## TiTaN2 (space group Imm2), biaxially strained by +1% in the (010) plane
PET-OMat-S (machine-learned potential) results
strain energy per atom: 4.259 meV/atom
mean in-plane stress (negative in compression): 6.419 GPa

## TaGa (space group Cmmm), uniaxially strained by -1.5% along [010]
MACE-MPA-0 (machine-learned potential) results
strain energy per atom: 0.373 meV/atom
tension-positive uniaxial stress: -0.409 GPa

## B20 MnSi (space group P213), +3% biaxial strain in the (111) plane
PET-OMat-S (machine-learned potential) results
strain energy per atom: 21.57 meV/atom
mean in-plane stress (negative in compression): 9.239 GPa

## SnGeS2Se2 (space group Pm), uniaxially strained by +1.6% along [001]
PET-OMAD-S+D3(BJ) (machine-learned potential) results
strain energy per atom: 1.708 meV/atom
tension-positive uniaxial stress: 1.609 GPa

## wurtzite indium monoantimonide, biaxially strained by -0.5% in the (0001) plane
PET-OMAD-S+D3(BJ) (machine-learned potential) results
strain energy per atom: 0.426 meV/atom
mean in-plane stress (negative in compression): -0.418 GPa

## MoWS2Te2 (space group P3m1), biaxially strained by -3% in the (0001) plane
PET-OMAD-S+D3(BJ) (machine-learned potential) results
strain energy per atom: 25.85 meV/atom
mean in-plane stress (negative in compression): -7.541 GPa

## wurtzite BeO (space group P63mc), +0.5% biaxial strain in the (0001) plane
LDA results
strain energy per atom: 0.577 meV/atom
mean in-plane stress (negative in compression): 2.756 GPa

## In5AlP6 (space group Pm), +1% biaxial strain in the (001) plane, other dimensions held
GGA-PBE results
strain energy per atom: 2.363 meV/atom
mean in-plane stress (negative in compression): 1.477 GPa

## Ga4CaO7 (space group C2/c), biaxially strained by -1% in the (001) plane
GGA-PBE results
strain energy per atom: 1.554 meV/atom
mean in-plane stress (negative in compression): -1.812 GPa

## LuLaF6 (space group P2/m), uniaxially strained by +0.8% along [010]
SevenNet-l3i5 (machine-learned potential) results
strain energy per atom: 0.334 meV/atom
tension-positive uniaxial stress: 0.834 GPa

## NiHfGe (space group F-43m), biaxially strained by +2% in the (001) plane
r²SCAN results
strain energy per atom: 11.70 meV/atom
mean in-plane stress (negative in compression): 5.666 GPa

## Ni3Ag3Sn2 (space group Pm), +3.6% biaxial strain in the (001) plane
PET-OMat-S (machine-learned potential) results
strain energy per atom: 16.10 meV/atom
mean in-plane stress (negative in compression): 4.042 GPa

## alpha-trizinc diphosphide, biaxially strained by -3% in the (100) plane
GGA-PBEsol results
strain energy per atom: 16.16 meV/atom
mean in-plane stress (negative in compression): -4.785 GPa

## monoclinic hafnium dioxide (space group P21/c), biaxially strained by -1.5% in the (100) plane
GGA-PBE results
strain energy per atom: 7.144 meV/atom
mean in-plane stress (negative in compression): -6.321 GPa

## 2H-WSe2 (space group P63/mmc), +2.4% biaxial strain in the (0001) plane
optB88-vdW results
strain energy per atom: 15.54 meV/atom
mean in-plane stress (negative in compression): 4.718 GPa

## zinc telluride, (001)-plane biaxial strain: +1%, cell clamped out of plane
GGA-PBE results
strain energy per atom: 1.516 meV/atom
mean in-plane stress (negative in compression): 0.928 GPa

## Si2GeC (space group P63mc), biaxially strained by +3% in the (0001) plane
r²SCAN+SOC results
remark: doubtful: it includes the strain energy of another functional's geometry
strain energy per atom: 25.09 meV/atom

## α-calcium difluoride, uniaxially strained by +3% along [001]
r²SCAN+D3(BJ) results
strain energy per atom: 4.972 meV/atom
tension-positive uniaxial stress: 4.394 GPa

## SnHfS2Se2 (space group Pm), uniaxially strained by -1% along [001]
PET-OMAD-S+D3(BJ) (machine-learned potential) results
strain energy per atom: 0.674 meV/atom
tension-positive uniaxial stress: -0.967 GPa

## perovskite caesium cadmium fluoride, uniaxially strained by -1% along [110]
GGA-PBEsol results
strain energy per atom: 0.437 meV/atom
tension-positive uniaxial stress: -0.635 GPa

## CuGaW2O8 (space group P2), +1.5% biaxial strain in the (100) plane, other dimensions held
CHGNet 0.3.0 (machine-learned potential) results
strain energy per atom: 4.583 meV/atom
mean in-plane stress (negative in compression): 4.178 GPa

## wurtzite InN (space group P63mc), -2.25% biaxial strain in the (10-10) plane
WC results
strain energy per atom: 10.96 meV/atom
mean in-plane stress (negative in compression): -4.895 GPa

## In2Zn2O5 (space group P63/mmc), biaxially strained by +2% in the (0001) plane
PBEsol+D3 results
strain energy per atom: 8.811 meV/atom
mean in-plane stress (negative in compression): 5.325 GPa

## Al2Sc2YN5 (space group R3m), (0001)-plane biaxial strain: -3%, cell clamped out of plane
PET-MAD-S 1.6+D3(BJ) (machine-learned potential) results
strain energy per atom: 34.81 meV/atom
mean in-plane stress (negative in compression): -18.83 GPa